Computed values

Crystal & Space group & Case & Method & Remark & Surface energy [J/m^2] \\
\hline
La2Rh2Au & P4/mbm & (100) surface, 7.4 Å film & PBEsol & - & 1.3 \\
cubic CuNiTe & F-43m & (110) facet, film thickness 4.1 Å & MACE-MPA-0 (machine-learned potential) & - & 0.6 \\
MnPd2In & Fm-3m & (110) surface, 4.5 Å film & r2SCAN & - & 1.2 \\
In3P2As & Pmn21 & (100) surface, 10.5 Å film & HSE06 & - & 0.6 \\
tetragonal CuMg2Sc3 & P4/mmm & (110) facet, film thickness 9.2 Å & SevenNet-l3i5 (machine-learned potential) & - & 0.8 \\
tetragonal AgMgRbTe2 & I-4m2 & (100) facet, film thickness 13.4 Å & r²SCAN+SOC & doubtful: it includes the strain energy of another functional's geometry & 0.3 \\
orthorhombic AlAu2 & Cmc21 & (010) facet, film thickness 17.7 Å & HSE06 & doubtful: it includes the strain energy of another functional's geometry & 1.2 \\
trigonal AgCo2 & P-3m1 & (10-10) facet, film thickness 6.8 Å & PBEsol+SOC & doubtful: it includes the strain energy of another functional's geometry & 1.5 \\
orthorhombic BeCd2SeTe2 & Imm2 & (010) facet, film thickness 4.3 Å & PET-OMat-S (machine-learned potential) & - & 0.2 \\
tetragonal C2Hf3N3Zr2 & I4mm & (110) facet, film thickness 9.1 Å & PBEsol & - & 1.7 \\
hexagonal BaInPd & P-62m & (10-10) facet, film thickness 6.7 Å & HSE06 & doubtful: it includes the strain energy of another functional's geometry & 0.6 \\
monoclinic AgAs2 & P21/c & (001) facet, film thickness 15.4 Å & vdW-DF-cx & doubtful: it includes the strain energy of another functional's geometry & 0.9 \\
SrCa4O5 & C2/m & (010) surface, 3.4 Å film & PBEsol & - & 1.2 \\
CaLaNiCu & Amm2 & (010) surface, 3.9 Å film & MS0 & doubtful: it includes the strain energy of another functional's geometry & 0.8 \\
triclinic CsSSe2V & P-1 & (010) facet, film thickness 19.7 Å & HSE06 & doubtful: the reference from which the result counts may be unsound & 0.1 \\
rhombohedral BiNiSn & R-3m & (11-20) facet, film thickness 4.2 Å & r2SCAN & - & 0.6 \\
monoclinic BrCsHgI2 & P21/m & (010) facet, film thickness 10.1 Å & LDA & doubtful: it includes the strain energy of another functional's geometry & 0.1 \\
rhombohedral AgS6V3 & R-3 & (11-20) facet, film thickness 10.9 Å & HSE06 & doubtful: it includes the strain energy of another functional's geometry & -0.1 \\
trigonal AgAu2SrZn2 & P-3m1 & (11-20) facet, film thickness 6.7 Å & optPBE-vdW & doubtful: it includes the strain energy of another functional's geometry & 0.8 \\
tetragonal GaSeZr & P4/nmm & (100) facet, film thickness 7.3 Å & r2SCAN & - & 1.4 \\
RhPt8Al2 & C2/m & (001) surface, 5.9 Å film & HSE06 & doubtful: it includes the strain energy of another functional's geometry & 1.8 \\
Sr2PtIn6 & P-3m1 & (10-10) surface, 11.2 Å film & SCAN+rVV10 & doubtful: it includes the strain energy of another functional's geometry & 0.6 \\
monoclinic BaCd2Cs2Se4 & C2/m & (010) facet, film thickness 6.7 Å & SevenNet-0+D3(BJ) (machine-learned potential) & - & 0.5 \\
tetragonal Bi4Rh & P4/nbm & (110) facet, film thickness 13.3 Å & r²SCAN+SOC & doubtful: it includes the strain energy of another functional's geometry & 0.4 \\
rhombohedral Ag3Mg4Sn & R-3m & (11-20) facet, film thickness 4.7 Å & MACE-MPA-0 (machine-learned potential) & - & 0.6 \\
rhombohedral CaLaPTe & R3m & (11-20) facet, film thickness 19.5 Å & r²SCAN+SOC & doubtful: it includes the strain energy of another functional's geometry & 0.9 \\
orthorhombic Ba2GaSe & Cmcm & (100) facet, film thickness 9.4 Å & PBEsol & - & 0.6 \\
Zr3NbN3 & Cmcm & (001) surface, 11.5 Å film & PET-OMat-S (machine-learned potential) & - & 1.4 \\
trigonal NiO6SrTe & P312 & (11-20) facet, film thickness 7.5 Å & PBEsol+U & doubtful: it includes the strain energy of another functional's geometry & 1.4 \\
rhombohedral Hf2MgPt4Zn & R-3m & (10-10) facet, film thickness 3.9 Å & HSE06 & doubtful: it includes the strain energy of another functional's geometry & 1.6 \\
Mn2Co3Al & Cmmm & (010) surface, 5.9 Å film & PET-OMat-S (machine-learned potential) & - & 2.6 \\
hexagonal Cu4Sc3Si2 & P-62m & (10-10) facet, film thickness 16.4 Å & r2SCAN & - & 1.9 \\